Computed values

| Formula | Symmetry | Method | Result |
|---|---|---|---|
| Ag6TeS2 | C2/m | r2SCAN+rVV10 | absorptive part of the interband relative permittivity at 0.5 eV 1.2; absorptive part of the interband relative permittivity at 0.75 eV 0.88; absorptive part of the interband relative permittivity at 1 eV 0.71; absorptive part of the interband relative permittivity at 1.25 eV 4.6; absorptive part of the interband relative permittivity at 1.5 eV 7.7; absorptive part of the interband relative permittivity at 2 eV 8.2 |
| C8H7ClO3 | P21 | r2SCAN+rVV10 | hole effective mass along a 3.1 mₑ |
| calcium indium nitride (Ca₆InN₅) | P6₃/mcm | DFT-r2SCAN | me* 0.40 mₑ |
| CaY₂Si₃O₁₀ | P-1 | DFT-r2SCAN | shear modulus μ 46.0 GPa; Young's modulus (Y) 119 GPa; Poisson coefficient 0.29; mass density 3.85 g/cc; bulk modulus (K) 94.3 GPa; universal anisotropy 2.5 |